{"compound": "AlGa2In3Sb6", "space_group": "P3m1, No. 156", "system": "P3m1 order with 25% unlike pairs", "method": "PBE", "remark": "doubtful: it includes the strain energy of another functional's geometry", "relative energy vs. the P3m1 ordering with 0% heteroatomic pairs [meV per atom]": 0.830}